Simulation summary

rhombohedral AgPt₃O (R-3m, #166)
functional: r²SCAN
remark: the magnetic order is undecided
largest atomic moment: 0.48 μB
magnetisation: 0.00 T
size of the spin polarisation at Fermi level: 0.00 %
lead of parallel spins over the best other order: -2 meV per magnetic atom

tetragonal Al₂OsFe₅ (P-4m2, #115)
functional: r²SCAN
largest atomic moment: 2.75 μB
magnetisation: 1.49 T
size of the spin polarisation at Fermi level: 35 %
lead of parallel spins over the best other order: 41 meV per magnetic atom

trigonal VMnZn₃N₄ (P31m, #157)
functional: r²SCAN
remark: the magnetic order is undecided
largest atomic moment: 3.79 μB
magnetisation: 0.07 T
size of the spin polarisation at Fermi level: 100 %
lead of parallel spins over the best other order: -149 meV per magnetic atom

infinite-layer CuSrO₂ (P4/mmm, #123)
functional: r²SCAN+U
largest atomic moment: 0.54 μB
magnetisation: 0.00 T